{"compound": "individual aluminum atom adsorbed on the (111) surface of silver under an equibiaxial compressive strain of 1.5%", "method": "r²SCAN+rVV10", "distance to the nearest Ag atom (at its lowest site) [Å]": 2.59, "height above the clean surface's outermost atom (at its lowest site) [Å]": 1.97, "Bader charge (at its lowest site) [e]": 0.77, "magnitude of its Hirshfeld spin moment (at its lowest site) [μB]": 0.00, "energy in the hcp hollow less that in the fcc hollow [eV]": 0.027}